HSE06 run on β-triniobium octabromide, sheet, 2-layer finished: ionization potential = 4.6 eV
rSCAN run on BiSbTe3, sheet finished: ionization potential = 5.4 eV